Simulation summary

Ti-Co-Pt-Al compound TiCoPtAl (Pmma) / r2SCAN-L (remark: doubtful: it includes the strain energy of another functional's geometry) / formation enthalpy: -0.62 eV atom⁻¹
Mn-Co-Ga compound Mn3Co4Ga (I4_1/amd) / MACE-MPA-0 (machine-learned potential) / polycrystalline transverse sound velocity: 3.477 km/s / Debye characteristic temperature from elastic data: 504.0 K